Computed values

Crystal, Symmetry, Functional, Remark, Result
Cd3In2GaAs3S3, "Cm, no. 8", BEEF-vdW, doubtful: the gap is so narrow that the bands may be inverted, hole effective mass (harmonic mean over directions) 0.071 m_0
FrCdICl2, "P4/mmm, no. 123", DFT (PBEsol), -, hole effective mass (harmonic mean over directions) 0.664 m_0; GH 13.73 GPa; Hill Young's modulus EH 35.84 GPa; highest zone-center phonon frequency of the computed cell 184.8 cm-1; polycrystalline Poisson's ratio ν (Hill average) 0.305; longitudinal wave velocity of the polycrystalline aggregate 3.013 km/s
KVOBr3Cl, "P1, no. 1", r2SCAN+rVV10, doubtful, hole effective mass (harmonic mean over directions) 2.151 m_0
AgBC4P2N2, "Cmm2, no. 35", AM05, -, hole effective mass (harmonic mean over directions) 1.828 m_0
Ti2Ru3Bi2, "R3m, no. 160", DFT (PBEsol), doubtful: the gap is so narrow that the bands may be inverted, hole effective mass (harmonic mean over directions) 0.583 m_0
Sc2MnNbO7, "Cm, no. 8", HISS, doubtful, hole effective mass (harmonic mean over directions) 4.017 m_0
PtSBr2, P21/m, rVV10, -, hole effective mass (harmonic mean over directions) 1.000 m_0; GH 10.68 GPa; Hill Young's modulus EH 28.10 GPa; polycrystalline Poisson's ratio ν (Hill average) 0.316
GeSi6C7, "I-4m2, no. 119", DFT (r2SCAN), -, hole effective mass (harmonic mean over directions) 0.485 m_0
Cu2TeI6, R-3, rVV10, doubtful, hole effective mass (harmonic mean over directions) 0.484 m_0
Ca3W2O9, R-3m, DFT (PBEsol), doubtful, hole effective mass (harmonic mean over directions) 1.353 m_0
BaGaAlS4, P4/nbm, rev-vdW-DF2, -, hole effective mass (harmonic mean over directions) 0.729 m_0
Cs2KTl3I6, Cm, SG4, -, hole effective mass (harmonic mean over directions) 1.940 m_0; ΔE_mix vs. R3m KTlI2 and R3m CsTlI2 2.777 meV per atom
Cs2H2S, "C2/c, no. 15", DFT (PBEsol), doubtful, hole effective mass (harmonic mean over directions) 1.847 m_0
SbGa3Se4TeS, "Cm, no. 8", r2SCAN+SOC, -, hole effective mass (harmonic mean over directions) 1.057 m_0
In2Al5Sb7, "R3m, no. 160", DFT (LDA), -, hole effective mass (harmonic mean over directions) 0.115 m_0
GaAl2PAs2, "I-4m2, no. 119", DFT (PBEsol), -, hole effective mass (harmonic mean over directions) 0.226 m_0; GH 42.84 GPa; Hill Young's modulus EH 108.3 GPa; elastic constant C11 142.3 GPa; elastic constant C12 30.86 GPa
SnGeSi4, "I-4m2, no. 119", HLE16, -, hole effective mass (harmonic mean over directions) 0.171 m_0
Mg2Pb2SSe3, P3m1, MGGAC, -, hole effective mass (harmonic mean over directions) 0.629 m_0
K2Li2TeSe, "Pmc2_1, no. 26", optPBE-vdW, -, hole effective mass (harmonic mean over directions) 0.705 m_0; ΔE_mix vs. Pnma KLiTe and Pnma KLiSe 13.40 meV per atom
Mg2Si2PSb3, "C2, no. 5", DFT (r2SCAN), -, hole effective mass (harmonic mean over directions) 0.237 m_0
Pb3ZnS2Se2, "R3m, no. 160", TASK, -, hole effective mass (harmonic mean over directions) 0.514 m_0
TlPN2, "Fd-3m, no. 227", DFT (r2SCAN), doubtful, hole effective mass (harmonic mean over directions) 0.730 m_0
SrZrO2S, P4mm, WC, -, hole effective mass (harmonic mean over directions) 1.001 m_0
Sr2ScTaO6, I4/m, DFT (PBEsol), doubtful, hole effective mass (harmonic mean over directions) 2.249 m_0